Computed values

We ran GGA-PBEsol on a single Mg adatom at a B step (with a triangular microfacet) of Ti(0001) (remark: the same calculation in r2SCAN+rVV10 missed its lab check on barriers; the program warned about an electronic state) and found that its barrier for adatom descent by rolling over the step edge, from the upper-edge site is 0.827 eV and its downhill exchange barrier at the step, from the upper edge is 0.588 eV.